Calculations on ZrCl4 + H2O2 → Zr(OOH)Cl3 + HCl (gas-phase protonolysis) with transition-state theory with Eckart tunneling on ωB97M-V//ωB97X-D3(BJ) (remark: this method missed its lab check on rates) yield a log10 k at 100 °C (high-pressure limit, k in cm³ molecule⁻¹ s⁻¹) of -14.1, a log10 k at 200 °C (high-pressure limit, k in cm³ molecule⁻¹ s⁻¹) of -14.1, a log10 k at 300 °C (high-pressure limit, k in cm³ molecule⁻¹ s⁻¹) of -14.0 and a log10 k at 400 °C (high-pressure limit, k in cm³ molecule⁻¹ s⁻¹) of -13.9. Calculations on the gas-phase reaction WCl5 + HOSiH2OSiH2OH → W(OSiH2OSiH2OH)Cl4 + HCl (second reactant: a molecular model of a pair of neighbouring silanols; surface modeled: silica) with transition-state theory with Eckart tunneling on PW6B95-D3(BJ)//ωB97X-D3(BJ) (remark: not checked against measurements; a proton relay through the neighboring OH wasn't searched, and can be far lower; overstated, as the saddle lies below the reactants; strong spin-orbit coupling is left out) yield a log10 k at 100 °C (high-pressure limit, k in cm³ molecule⁻¹ s⁻¹) of -13.9, a log10 k at 200 °C (high-pressure limit, k in cm³ molecule⁻¹ s⁻¹) of -14.4, a log10 k at 300 °C (high-pressure limit, k in cm³ molecule⁻¹ s⁻¹) of -14.6 and a log10 k at 400 °C (high-pressure limit, k in cm³ molecule⁻¹ s⁻¹) of -14.8. With transition-state theory with Eckart tunneling on r²SCAN-D4//ωB97X-D3(BJ), we obtain for gas-phase H2 activation by Ru(CH2CHCH2)2 through oxidative addition to yield RuH2(CH2CHCH2)2 (remark: the same calculation in ωB97M-V missed its lab check on rates; in ωB97M-V at 300 °C it's limited by collisions, so only an upper bound; overstated, as the saddle lies below the reactants; may be far slower at low pressure) a log10 k at 100 °C (high-pressure limit, k in cm³ molecule⁻¹ s⁻¹) of -8.8, a log10 k at 200 °C (high-pressure limit, k in cm³ molecule⁻¹ s⁻¹) of -8.8, a log10 k at 300 °C (high-pressure limit, k in cm³ molecule⁻¹ s⁻¹) of -8.7 and a log10 k at 400 °C (high-pressure limit, k in cm³ molecule⁻¹ s⁻¹) of -8.7. Calculations on the gas-phase addition OsO4 + Si2H6 → OsO2(SiH3O)2 with transition-state theory with Eckart tunneling on r²SCAN-D4//ωB97X-D3(BJ) (remark: not checked against measurements; may be far slower at low pressure) yield a log10 k at 100 °C (high-pressure limit, k in cm³ molecule⁻¹ s⁻¹) of -22.8, a log10 k at 200 °C (high-pressure limit, k in cm³ molecule⁻¹ s⁻¹) of -20.9, a log10 k at 300 °C (high-pressure limit, k in cm³ molecule⁻¹ s⁻¹) of -19.6 and a log10 k at 400 °C (high-pressure limit, k in cm³ molecule⁻¹ s⁻¹) of -18.7. With transition-state theory with Eckart tunneling on PW6B95-D3(BJ)//ωB97X-D3(BJ), we obtain for the gas-phase oxidative addition MoI4 + HCl → MoHClI4 (remark: the same calculation in ωB97M-V missed its lab check on rates; needs a change of spin, so may be far slower; may be far slower at low pressure; a path in another spin may be far faster) a log10 of the high-pressure-limit rate constant (cm³ molecule⁻¹ s⁻¹) for the singlet pathway at 100 °C of -30.3, a log10 of the high-pressure-limit rate constant (cm³ molecule⁻¹ s⁻¹) for the singlet pathway at 200 °C of -26.6, a log10 of the high-pressure-limit rate constant (cm³ molecule⁻¹ s⁻¹) for the singlet pathway at 300 °C of -24.2 and a log10 of the high-pressure-limit rate constant (cm³ molecule⁻¹ s⁻¹) for the singlet pathway at 400 °C of -22.4. Calculations on the gas-phase protolysis TiBr4 + CH3OH → Ti(CH3O)Br3 + HBr with transition-state theory with Eckart tunneling on r²SCAN-D4//ωB97X-D3(BJ) (remark: the same calculation in ωB97M-V missed its lab check on rates) yield a log10 k at 100 °C (high-pressure limit, k in cm³ molecule⁻¹ s⁻¹) of -15.4, a log10 k at 200 °C (high-pressure limit, k in cm³ molecule⁻¹ s⁻¹) of -15.0, a log10 k at 300 °C (high-pressure limit, k in cm³ molecule⁻¹ s⁻¹) of -14.8 and a log10 k at 400 °C (high-pressure limit, k in cm³ molecule⁻¹ s⁻¹) of -14.5. Calculations on the gas-phase protolysis Ru(EtCp)(dmpd) + HI → Ru(EtCp)I + Hdmpd (Hdmpd: 2,4-dimethyl-1,3-pentadiene, dmpd: 2,4-dimethylpentadienyl) with transition-state theory with Eckart tunneling on ωB97M-V//ωB97X-D3(BJ) (remark: this method missed its lab check on rates; a far lower saddle may exist) yield a log10 k at 100 °C (high-pressure limit, k in cm³ molecule⁻¹ s⁻¹) of -17.1, a log10 k at 200 °C (high-pressure limit, k in cm³ molecule⁻¹ s⁻¹) of -15.9, a log10 k at 300 °C (high-pressure limit, k in cm³ molecule⁻¹ s⁻¹) of -15.6 and a log10 k at 400 °C (high-pressure limit, k in cm³ molecule⁻¹ s⁻¹) of -15.3. With transition-state theory with Eckart tunneling on ωB97M-V//ωB97X-D3(BJ), we obtain for the gas-phase ligand exchange MoO2F2 + AlH(CH3)2 → MoH(O)2F + Al(CH3)2F (remark: not checked against measurements; in ωB97M-V at 300 °C it's limited by collisions, so only an upper bound; overstated, as the saddle lies below the reactants) a log10 k at 100 °C (high-pressure limit, k in cm³ molecule⁻¹ s⁻¹) of -9.5, a log10 k at 200 °C (high-pressure limit, k in cm³ molecule⁻¹ s⁻¹) of -9.4, a log10 k at 300 °C (high-pressure limit, k in cm³ molecule⁻¹ s⁻¹) of -9.4 and a log10 k at 400 °C (high-pressure limit, k in cm³ molecule⁻¹ s⁻¹) of -9.3. With transition-state theory with Eckart tunneling on PW6B95-D3(BJ)//ωB97X-D3(BJ), we obtain for the gas-phase abstraction reaction of ZrCl4 with SiH3 to give ZrCl3 and SiH3Cl (remark: not checked against measurements) a log10 k at 100 °C (high-pressure limit, k in cm³ molecule⁻¹ s⁻¹) of -13.8, a log10 k at 200 °C (high-pressure limit, k in cm³ molecule⁻¹ s⁻¹) of -13.5, a log10 k at 300 °C (high-pressure limit, k in cm³ molecule⁻¹ s⁻¹) of -13.3 and a log10 k at 400 °C (high-pressure limit, k in cm³ molecule⁻¹ s⁻¹) of -13.1. With transition-state theory with Eckart tunneling on r²SCAN-D4//ωB97X-D3(BJ), we obtain for the gas-phase abstraction reaction of SiF4 with SiH3 to give SiF3 and SiH3F a log10 k at 100 °C (high-pressure limit, k in cm³ molecule⁻¹ s⁻¹) of -27.6, a log10 k at 200 °C (high-pressure limit, k in cm³ molecule⁻¹ s⁻¹) of -24.4, a log10 k at 300 °C (high-pressure limit, k in cm³ molecule⁻¹ s⁻¹) of -22.2 and a log10 k at 400 °C (high-pressure limit, k in cm³ molecule⁻¹ s⁻¹) of -20.7. Calculations on gas-phase SiH4 activation by Pt(CH3)2(CO)2 through oxidative addition to yield PtH(SiH3)(CH3)2(CO)2 with transition-state theory with Eckart tunneling on CCSD(T)//ωB97X-D3(BJ) (remark: the same calculation in ωB97M-V missed its lab check on rates; may be far slower at low pressure; its basis overbinds saddles with such heavy atoms, so the barrier is probably too low) yield a log10 k at 100 °C (high-pressure limit, k in cm³ molecule⁻¹ s⁻¹) of -25.7, a log10 k at 200 °C (high-pressure limit, k in cm³ molecule⁻¹ s⁻¹) of -23.1, a log10 k at 300 °C (high-pressure limit, k in cm³ molecule⁻¹ s⁻¹) of -21.4 and a log10 k at 400 °C (high-pressure limit, k in cm³ molecule⁻¹ s⁻¹) of -20.2. With transition-state theory with Eckart tunneling on r²SCAN-D4//ωB97X-D3(BJ), we obtain for the gas-phase reaction HfCp2Cl2 + SiH(OSiH3)3 → HfHCp2Cl + SiCl(OSiH3)3 (second reactant: a molecular model of a hydride; surface modeled: silica) (remark: not checked against measurements; part of the path wasn't followed, so the barrier may be higher) a log10 k at 100 °C (high-pressure limit, k in cm³ molecule⁻¹ s⁻¹) of -29.3, a log10 k at 200 °C (high-pressure limit, k in cm³ molecule⁻¹ s⁻¹) of -26.6, a log10 k at 300 °C (high-pressure limit, k in cm³ molecule⁻¹ s⁻¹) of -24.8 and a log10 k at 400 °C (high-pressure limit, k in cm³ molecule⁻¹ s⁻¹) of -23.6.